Simulation summary

Zr2Se3Te (space group P-6m2) by DFT-LDA (remark: doubtful: it includes the strain energy of another functional's geometry) -> formation energy -1.07 eV/atom
cubic F6 Ga1 Nb1 (space group Fm-3m, cubic) by DFT (PBEsol) -> hole mass (harmonic mean over directions) 0.900 m_e, shear modulus (Hill average) 3.77 GPa, Young's modulus (Hill average) 10.59 GPa, elastic constant C11 38.38 GPa, elastic constant C12 8.92 GPa
zinc-blende MgSe (space group F-43m) by rSCAN -> volume 26.1 Å³/atom
tetragonal Ba4 Ca2 Hf1 O8 (space group I4/mmm, tetragonal) by DFT-LDA -> formation energy -3.24 eV/atom
Na2YAgI6 (space group R3) by DFT (r2SCAN) (remark: doubtful) -> hole mass (harmonic mean over directions) 0.926 m_e
hexagonal C1 F1 K1 O3 Sr1 (space group P-6m2, hexagonal) by MS2 (remark: doubtful) -> hole mass (harmonic mean over directions) 1.995 m_e
rhombohedral In1 Sc1 Te2 (space group R-3m, rhombohedral) by DFT (r2SCAN) -> bulk modulus 34 GPa
tetragonal Al3 Rh2 Ta1 (space group P4mm, tetragonal), on the lattice of TaAg2Al3 by rSCAN (remark: doubtful: a control may not isolate what it is meant to, or may not be quite as described) -> density of states within about 0.2 eV of the Fermi level 0.430 states/eV per atom
rhombohedral Ba3 O9 Sc4 (space group R-3, rhombohedral) by DFT (r2SCAN) (remark: doubtful: two programs disagree under PBEsol) -> mean electron effective mass 1.80 m_e
tetragonal Au2 In1 Ni1 (space group P4/mmm, tetragonal) by PET-OMat-S (machine-learned potential) -> shear modulus (Hill average) 28.49 GPa, Young's modulus (Hill average) 79.50 GPa, elastic constant C11 154.7 GPa, elastic constant C12 107.3 GPa, elastic constant C13 115.2 GPa, elastic constant C33 153.5 GPa
rhombohedral Ba1 Ga1 Rh2 (space group R-3m, rhombohedral) by DFT (r2SCAN) -> formation energy -0.51 eV/atom
Ba2OsBiO6 (space group R-3), at 3 GPa by r2SCAN+rVV10 (remark: not the ground state) -> net magnetic moment 0.30 μB/atom
tetragonal C1 Hf1 N1 Nb1 (space group I4_1md, tetragonal) by hybrid DFT (HSE06) -> volume 11.4 Å³/atom
tetragonal In1 Mg2 Rh4 Zr1 (space group P4/mmm, tetragonal) by SCAN+rVV10 (remark: doubtful: the average over energy may be far from the value at the Fermi level itself, and can even change the other way) -> density of states within about 0.2 eV of the Fermi level 0.214 states/eV per atom
Cs3NbSeTe3 (space group R3m) by PET-OMat-S (machine-learned potential) (remark: without LO-TO splitting) -> highest zone-center phonon frequency 309 cm-1
monoclinic Pt1 Sr4 (space group P2/m, monoclinic) by PET-OMat-S (machine-learned potential) (remark: without LO-TO splitting) -> highest zone-center phonon frequency 128 cm-1
orthorhombic Au3 Ba2 Si1 (space group Pmm2, orthorhombic) by hybrid DFT (HSE06) (remark: without LO-TO splitting) -> highest zone-center phonon frequency 313 cm-1
tetragonal C1 Ca1 Ni1 (space group P4_2/mmc, tetragonal) by SevenNet-0 (machine-learned potential) (remark: without LO-TO splitting) -> highest zone-center phonon frequency 989 cm-1
Na2Ca2PAs (space group P4mm) by DFT-LDA -> volume 27.4 Å³/atom
monoclinic H3 Li3 N2 (space group Pm, monoclinic) by PET-OMat-S (machine-learned potential) -> formation energy -0.54 eV/atom
PbGe4C (space group P3m1), on the lattice of SnGe4C by GAM -> density of states within about 0.2 eV of the Fermi level 0.202 states/eV per atom
tetragonal Al1 Sc1 Zr2 (space group I-4m2, tetragonal) by DFT (r2SCAN) -> phonon-limited resistivity at 300 K 75.2 μΩ cm
rhombohedral ordered Cd0.75Zn0.25S0.5Te0.5 (space group R3m, rhombohedral) by BEEF-vdW -> formation energy -0.56 eV/atom
tetragonal Al2 In1 Rh1 (space group I-4m2, tetragonal) by DFT-LDA -> calculated band gap 0.00 eV
monoclinic Ag2 Au1 (space group C2/m, monoclinic), -2.25% biaxial strain in the (001) plane by hybrid DFT (HSE06) -> density of states within about 0.2 eV of the Fermi level 0.220 states/eV per atom, energy relative to the unstrained cell 9.495 meV/atom, mean in-plane stress, positive in tension -3.875 GPa
ScInAlN3 (space group P3m1), -2.25% uniaxial strain along [1-100] by PET-MAD-S 1.6 (machine-learned potential) -> volume 10.6 Å³/atom
Ag2MgZnAs2 (space group P-4m2) by GAM -> density of states within about 0.2 eV of the Fermi level 0.102 states/eV per atom
monoclinic ordered In0.2Al0.8As0.4Sb0.6 (space group Cm, monoclinic) by r2SCAN+rVV10 -> hole mass (harmonic mean over directions) 0.204 m_e
orthorhombic Ca2 S4 Th1 (space group Cmmm, orthorhombic), -1.5% uniaxial strain along [001] by MS-PBEl -> calculated band gap 2.85 eV
tetragonal ordered Zr0.5Ti0.5SiO4 (space group I-4m2, tetragonal) by DFT (r2SCAN) -> density 4.315 g/cm³, mean distance to the nearest neighbour 1.697 Å, lattice constant a 6.474 Å, lattice constant c 5.936 Å, mean distance from Zr to its 8 nearest neighbours 2.183 Å, mean distance from Ti to its 8 nearest neighbours 2.126 Å
monoclinic Mg1 S2 Se4 Zn5 (space group Cm, monoclinic), -1% uniaxial strain along [001] by MACE-MPA-0 (machine-learned potential) -> volume 23.0 Å³/atom
orthorhombic Be1 Cd3 Se2 Te2 (space group Pmm2, orthorhombic) by TM -> formation energy -0.39 eV/atom